DFT results

Sc3Ir2In3 (space group P-62m) by PBEsol → bulk modulus 110 GPa
orthorhombic Au1 Ta4 (space group Fmmm, No. 69) by PBEsol → bulk modulus 208 GPa
IrNi2CuAl4 (space group Pmm2) by PBEsol → bulk modulus 179 GPa
Mg2GeO4 (space group P-3m1) by r2SCAN → bulk modulus 120 GPa; vs lab value: Mg2GeO4 (phase not stated): bulk modulus = 179 GPa